Nb8Ir (space group Fmmm), neutral Ir vacancy, 36-atom cell | r2SCAN meta-GGA | density of states within about 0.4 eV of the Fermi level 0.970 states/eV per atom
(100) orthorhombic Cd<sub>4</sub>HgSeTe<sub>4</sub> surface (space group Imm2, orthorhombic), 6.8 Å film | HSE06 hybrid DFT | surface energy 0.24 J/m2
ZnTiO3 (space group P-1), (100) surface, 9.9 Å film | r2SCAN meta-GGA | ionization potential 6.81 eV
LaZrNi2Ge2 (space group P-3m1), (11-20) surface, 6.3 Å film | r2SCAN+rVV10 | work function 3.96 eV
Ag3SnSe3 (space group R-3), neutral Ag-on-Sn antisite, 28-atom cell | r2SCAN meta-GGA | density of states within about 0.4 eV of the Fermi level 0.203 states/eV per atom
(100) tetragonal CaGePRh<sub>2</sub> surface (space group I4mm, tetragonal), 8.0 Å film | rVV10 | work function 4.21 eV
monoclinic barium hafnium oxide Ba<sub>2</sub>Hf<sub>3</sub>O<sub>8</sub> (space group C2/m, monoclinic), P<sub>O</sub> center (site 1 of 3), 1 in 16 | r2SCAN meta-GGA | substitution energy 6.51 eV
tetragonal TaNb<sub>8</sub> intermetallic (space group I4/mmm, tetragonal), (100) slab, 14.7 Å film | DFT-LDA | density of states within about 0.2 eV of the Fermi level 1.180 states/eV per atom